Computed values

* Pd6Cu5As [Immm]: r²SCAN interband ε2 (3 eV) 11, interband ε2 (5 eV) 6.0